First-principles data

stannite Cu2CdSnSe4 (space group I-42m); r²SCAN; number of electrons in occupied 3d states per Cu atom 9.8; occupied Cu 3d band center relative to the Fermi level -1.89 eV; number of electrons in occupied 4d states per Cd atom 10; occupied Cd 4d band center relative to the Fermi level -9.01 eV; number of electrons in occupied 5s states per Sn atom 1.3; occupied Sn 5s band center relative to the Fermi level -8.57 eV
YCrTiO₆ (space group Cc); r2SCAN+U; number of electrons in occupied 4d states per Y atom 1.0; centroid of the occupied Y 4d PDOS (E_VBM = 0) -3.36 eV; number of electrons in occupied 3d states per Cr atom 3.8; centroid of the occupied Cr 3d PDOS (E_VBM = 0) -4.02 eV; number of electrons in occupied 3d states per Ti atom 1.9; centroid of the occupied Ti 3d PDOS (E_VBM = 0) -3.47 eV
IrPd₃Ge₂ (space group Ibam); r²SCAN; number of electrons in occupied 5d states per Ir atom 8.1; occupied Ir 5d band center relative to the Fermi level -2.86 eV; number of electrons in occupied 4d states per Pd atom 9.3; occupied Pd 4d band center relative to the Fermi level -2.89 eV; number of electrons in occupied 4s states per Ge atom 1.4; occupied Ge 4s band center relative to the Fermi level -9.20 eV
TlAg₂GaF₆ (space group R3̄); r²SCAN; number of electrons in occupied 6s states per Tl atom 1.9; centroid of the occupied Tl 6s PDOS (E_VBM = 0) -2.19 eV; number of electrons in occupied 6p states per Tl atom 0.4; centroid of the occupied Tl 6p PDOS (E_VBM = 0) -3.40 eV; number of electrons in occupied 4d states per Ag atom 9.9; centroid of the occupied Ag 4d PDOS (E_VBM = 0) -0.50 eV
Au₇In₂Bi (space group Cmmm); r²SCAN; number of electrons in occupied 6s states per Bi atom 2.0; occupied Bi 6s band center relative to the Fermi level -11.10 eV; number of electrons in occupied 6p states per Bi atom 3.2; occupied Bi 6p band center relative to the Fermi level -3.33 eV
MgZnPtO4 (space group Imma); r²SCAN; number of electrons in occupied 3d states per Zn atom 9.9; centroid of the occupied Zn 3d PDOS (E_VBM = 0) -5.32 eV; number of electrons in occupied 5d states per Pt atom 7.7; centroid of the occupied Pt 5d PDOS (E_VBM = 0) -3.99 eV; number of electrons in occupied 2p states per O atom 5.2; centroid of the occupied O 2p PDOS (E_VBM = 0) -3.85 eV
BiMnSe₂I (space group C2/m); r2SCAN+rVV10; number of electrons in occupied 6s states per Bi atom 1.9; centroid of the occupied Bi 6s PDOS (E_VBM = 0) -10.59 eV; number of electrons in occupied 6p states per Bi atom 2.3; number of electrons in occupied 3d states per Mn atom 5.3; centroid of the occupied Mn 3d PDOS (E_VBM = 0) -2.91 eV; number of electrons in occupied 4p states per Se atom 4.7
Sc₂RuAl₄Ge₂ (space group I4/mmm); r²SCAN; number of electrons in occupied 3d states per Sc atom 1.9; occupied Sc 3d band center relative to the Fermi level -2.13 eV; number of electrons in occupied 4d states per Ru atom 7.8; occupied Ru 4d band center relative to the Fermi level -2.87 eV; number of electrons in occupied 3p states per Al atom 2.0; occupied Al 3p band center relative to the Fermi level -4.09 eV
Gd₂PdSi₃ (space group P6/mmm); r²SCAN; number of electrons in occupied 3p states per Si atom 2.9; occupied Si 3p band center relative to the Fermi level -3.52 eV
Au2AgAl (space group I4/mmm); r²SCAN; number of electrons in occupied 5d states per Au atom 9.7; occupied Au 5d band center relative to the Fermi level -5.12 eV; number of electrons in occupied 4d states per Ag atom 9.8; occupied Ag 4d band center relative to the Fermi level -5.08 eV; number of electrons in occupied 3p states per Al atom 2.6; occupied Al 3p band center relative to the Fermi level -4.16 eV
CaAu₂F₁₂ (space group C2); r2SCAN+rVV10; number of electrons in occupied 5d states per Au atom 7.9; centroid of the occupied Au 5d PDOS (E_VBM = 0) -5.20 eV; number of electrons in occupied 2p states per F atom 5.5; centroid of the occupied F 2p PDOS (E_VBM = 0) -2.35 eV
Sr2InMoO6 (space group I4/mmm); r2SCAN+U; number of electrons in occupied 5s states per In atom 0.5; centroid of the occupied In 5s PDOS (E_VBM = 0) -7.31 eV; number of electrons in occupied 5p states per In atom 0.7; centroid of the occupied In 5p PDOS (E_VBM = 0) -5.17 eV; number of electrons in occupied 4d states per Mo atom 3.5; centroid of the occupied Mo 4d PDOS (E_VBM = 0) -5.17 eV